DFT results

Q: What does r2SCAN meta-GGA give for LiSb (P4/mmm) (remark: doubtful)?
A: The density of states within about 0.4 eV of the Fermi energy is 0.328 states/eV per atom.

Task: estimate the DFT (PBE) result for Co₃Ni₂Cu (P3̄m1, no. 164).
Answer: density of states within about 0.4 eV of the Fermi energy 1.078 states/eV per atom, spin polarisation of the electronic states near the Fermi level -65.93 % and largest atomic spin magnetic moment 1.788 μ_B

Task: estimate the DFT (PBE) result for HfNbC₂ (R3̄m, no. 166).
Answer: density of states within about 0.4 eV of the Fermi energy 0.308 states/eV per atom

Task: estimate the DFT (PBEsol) result for a two-dimensional crystal of SnSeTe.
Answer: density of states within about 0.4 eV of the Fermi energy 0.365 states/eV per atom

Task: estimate the LDA (VWN) result for Au_{Ag} (site 2 of 5) in Ag₅CuSn₂ (Pm, no. 6) (under +0.8% of biaxial strain in the (001) plane (on the ordered crystal's own axes), 20% Au).
Answer: density of states within about 0.4 eV of the Fermi energy 0.276 states/eV per atom

Task: estimate the r2SCAN meta-GGA result for palladium (remark: doubtful).
Answer: density of states within about 0.4 eV of the Fermi energy 1.510 states/eV per atom

Q: What does DFT (PBEsol) give for Pb₂Ge₅Si₅ (P3m1, no. 156)?
A: The density of states within about 0.4 eV of the Fermi energy is 0.119 states/eV per atom.

Task: estimate the DFT (PBEsol) result for Ge_{Si} (next to 2 Si, 4 Ti and 3 Zr) in ZrTiSi₂ (Pmn2₁, no. 31) (12.5% Ge).
Answer: density of states within about 0.4 eV of the Fermi energy 0.367 states/eV per atom

Task: estimate the vdW-DF-C09 result for Cu_{Ni} in CrB-type nickel monoboride (12.5% Cu).
Answer: density of states within about 0.4 eV of the Fermi energy 0.363 states/eV per atom

Q: What does DFT (PBEsol) give for a neutral Cu interstitial in alpha-Sn (Fd-3m) (32-atom cell)?
A: The density of states within about 0.4 eV of the Fermi energy is 0.157 states/eV per atom.

Q: What does r2SCAN meta-GGA give for Ga_{Fe} in FePtPdNi (Pmmm, no. 47) (25% Ga)?
A: The density of states within about 0.4 eV of the Fermi energy is 0.590 states/eV per atom, the spin polarisation of the electronic states near the Fermi level is -51.57 %, the net spin magnetisation per cell is 15.73 μ_B and the largest atomic spin magnetic moment is 3.399 μ_B.

Task: estimate the GFN1-xTB (tight binding) result for a neutral Nb vacancy in NbWS4 (P-6m2) (24-atom cell).
Answer: density of states within about 0.4 eV of the Fermi energy 0.489 states/eV per atom

Task: estimate the r2SCAN meta-GGA result for neutral V_{Ti} in BeTiB (P6̄m2, no. 187) (24-atom cell).
Answer: density of states within about 0.4 eV of the Fermi energy 0.450 states/eV per atom

Q: What does DFT-LDA give for a neutral Li interstitial in 9R Li (R-3m) (48-atom cell)?
A: The density of states within about 0.4 eV of the Fermi energy is 0.452 states/eV per atom.

Task: estimate the DFT (PBEsol) result for Ti₂MnCo (Fm3̄m, no. 225).
Answer: density of states within about 0.4 eV of the Fermi energy 0.565 states/eV per atom

Q: What does DFT (PBE) give for Zr₂SiGe₃ (Cm, no. 8)?
A: The density of states within about 0.4 eV of the Fermi energy is 0.268 states/eV per atom.

Q: What does DFT (PBE) give for neutral V_{S} (4-fold site) in nonacobalt octasulfide (I4/mmm, no. 139) (34-atom cell)?
A: The density of states within about 0.4 eV of the Fermi energy is 0.693 states/eV per atom, the spin polarisation of the electronic states near the Fermi level is -18.08 %, the net spin magnetisation per cell is 4.522 μ_B and the largest atomic spin magnetic moment is 1.207 μ_B.

Task: estimate the DFT-LDA result for Zr substituting for Nb in TaNbCN (P3m1) (25% Zr).
Answer: density of states within about 0.4 eV of the Fermi energy 0.385 states/eV per atom

Q: What does DFT (PBE) give for ZrHf5C2N4 (C2/m)?
A: The density of states within about 0.4 eV of the Fermi energy is 0.272 states/eV per atom and the E_mix (ref. ZrHf₅N₆ and ZrHf₅C₆, both C2/m) is -42.65 meV atom⁻¹.

Task: estimate the DFT (PBEsol) result for Hf₄C₃N (Pm3̄m, no. 221).
Answer: density of states within about 0.4 eV of the Fermi energy 0.191 states/eV per atom

Task: estimate the r2SCAN meta-GGA result for neutral V_{Sb} (site 2 of 2) in In₂Ga₄P₃Sb₃ (Pmm2, no. 25) (24-atom cell).
Answer: density of states within about 0.4 eV of the Fermi energy 0.170 states/eV per atom

Q: What does DFT-LDA give for Zn_{Al} (next to 4 N) in Ga₄Al₂N₅P (P3m1, no. 156) (1 in 8)?
A: The density of states within about 0.4 eV of the Fermi energy is 0.043 states/eV per atom.

Q: What does DFT (PBEsol) give for Li8Na4HgPb3 (Pm-3m)?
A: The density of states within about 0.4 eV of the Fermi energy is 0.362 states/eV per atom.

Task: estimate the r2SCAN meta-GGA result for Si_{In} (site 2 of 2) in In₂Ga₂AsSb₃ (R3m, no. 160) (1 in 8).
Answer: density of states within about 0.4 eV of the Fermi energy 0.095 states/eV per atom